Calculated properties

tetragonal Si₃Ge₂Sn in I4̄m2 (-2.4% [001] uniaxial strain) was studied in B3LYP, where its theoretical bandgap equals 1.25 eV.

Within SevenNet-l3i5 (machine-learned potential), Mn4Al4SiGe3 in I4mm is found to have a bulk modulus of 141 GPa.

monoclinic RhCuTe₄ in P2/m was studied in HSEsol, where its theoretical bandgap equals 0.00 eV.

GaAl2As2Sb in I-4m2 was studied in DFT (PBEsol) (remark: doubtful), where its static dielectric constant κ equals 14.1.

Within WC, hexagonal AgF₃ (silver(III) fluoride) in P6₃22 (in the unit cell of CuF₃) (remark: without LO-TO splitting) is found to have a maximum zone-center phonon frequency (no LO-TO splitting) of 604 cm⁻¹.

Within DFT (PBEsol), orthorhombic Cs₂PdSe₂ in Immm is found to have a theoretical bandgap of 0.81 eV.

rhombohedral CsClF₆ in R3̄m was studied in DFT (PBEsol) (remark: without LO-TO splitting), where its maximum zone-center phonon frequency (no LO-TO splitting) equals 604 cm⁻¹.

Within DFT (PBEsol), orthorhombic Ti₄Ta₄SiGe₃ in Amm2 ((100) in-plane biaxial strain of +1.2%) is found to have a density of states within about 0.4 eV of the Fermi energy of 0.624 states/eV per atom, an energy relative to the unstrained structure of 5.623 meV/atom and an average in-plane stress (tensile positive) of 4.392 GPa.

Within PBEsol0, CrSbF6 in R-3 (on the lattice of MoSbF6) (remark: doubtful: it relaxed to a cell whose proportions differ from the given one's by over 8%; without LO-TO splitting) is found to have a maximum zone-center phonon frequency (no LO-TO splitting) of 593 cm⁻¹.

La2Co4Ge3As in Amm2 was studied in r2SCAN meta-GGA, where its net magnetization equals 0.37 Bohr magnetons per atom.

HfTiNb8 in Cmmm (+3% biaxial strain in the (010) plane) was studied in PET-MAD-S 1.6 (machine-learned potential), where its softest optical mode frequency at q = 0 (negative if unstable) equals 34.59 cm⁻¹.

monoclinic Zn₂SnTe₂Se₂ in P2 (external pressure of 6 GPa) was studied in DFT (PBEsol) (remark: without LO-TO splitting), where its maximum zone-center phonon frequency (no LO-TO splitting) equals 238 cm⁻¹.

Within r2SCAN meta-GGA, SrMg2Zr2O7 in Imm2 (on the lattice of SrMg2Ti2O7) is found to have a softest optical mode frequency at q = 0 (negative if unstable) of 53.68 cm⁻¹, a ⟨ε_∞⟩ of 3.955 and a polarization-averaged long-wavelength refractive index of 1.989.

monoclinic RbLiMg₃O₄ in Cm was studied in HSE06 hybrid DFT, where its d_avg (Mg site to first-shell neighbours) equals 2.058 Å.

Within HSE06 hybrid DFT, orthorhombic Y₄Te₃Se₅ in Fmm2 is found to have a density of states within about 0.4 eV of the Fermi energy of 0.138 states/eV per atom.

Within r2SCAN meta-GGA, orthorhombic Y₂TiIn₂ in Immm (in the unit cell of Y₂ScIn₂) is found to have a theoretical bandgap of 0.00 eV.